{"formula": "S at the Cu(111)/h-BN interface (coherent, 2 BN layers)", "case": "0.66 nm² of interface per solute atom, surface cell ratio 1:1, relative rotation 0°, residual BN strain 0.7% / 0.7%", "xc": "RPBE+D4", "remark": "the same calculation in r2SCAN missed its lab check; an idealized interface, with no sites tried inside the BN", "Rice-Wang change in work of separation per solute atom, solute on the Cu fracture surface (negative if embrittling) [eV]": -0.45}
{"formula": "Al substituting for Ti at the coincidence interface of C54 TiSi2(001) with Si-terminated 3C-SiC(111)", "case": "solute density one per 0.59 nm², 3:7 coincidence cell, 10.7° rotation, SiC strained by 1.6% and 1%, cell setting with a shortest and c longest", "xc": "DFT (r2SCAN)", "remark": "this method missed its lab check; an idealized interface, with no sites tried inside the SiC", "Rice-Wang ΔW_sep per solute, solute retained on the cleaved TiSi2 surface (< 0 embrittling) [eV]": -0.82, "ΔW_sep/A, solute on the TiSi2 fracture surface [J/m^2]": -0.22}